Calculated properties

crystal; system; method; remark; (+1/0) charge transition level above the VBM of amorphous SiO₂ [eV]; CTL (+1/0) depth below the a-SiO₂ CBM [eV]
interstitial oxygen near the 4H-SiC(112̄0)/SiO₂ interface; 0.0 Å from interface 1 in a-SiO₂, bonded to 3 Si for q = +2 and to 2 Si for q = -2; HSE06 hybrid DFT; "one site in one model; a metastable level; includes a wider rearrangement of the stack; the defect moves or rebonds away from this site; its depth differs with its charge; this method missed its lab check"; 3.11; 4.36